Simulation summary

The etch step (*O)SiF3 + FNO(g) → *ONO + SiF4(g) (FNO breaking the last Si-O back bond; once the site has reacted with 1 HF) on amorphous SiO₂ surface with 4.1 fluorine atoms per square nanometer (at the silicon atom originally bound to fluorine at 1.56, 1.57 and 1.57 Å and to oxygen at 1.61 Å, with the 1.61 Å bond being cleaved, 1.45 nm² slab model) was studied in HSE06-D3(BJ)//r²SCAN+rVV10 with a ωB97M-V cluster correction (remark: r2SCAN+rVV10 missed its lab check on barriers; a lower path may exist; one patch of a glass that a learned potential made; one site of one small amorphous model; the surface is metastable, as it has a lower form), where its activation barrier (from the adsorbed state) equals 0.49 eV, its transition-state energy (relative to the separated reactants) equals 0.32 eV and its reverse barrier (from the adsorbed products) equals 0.56 eV.
Within r²SCAN+rVV10, the reaction PCl3 → PCl2* + Cl* (opening one of the surface's Si-Si bonds) on Si(100)-(2×1), with one H on each dimer atom (1.18 nm² cell) (remark: this method missed its lab check on barriers) is found to have an activation barrier (from the adsorbed state) of 1.48 eV and a transition-state energy (relative to the separated reactants) of 1.16 eV.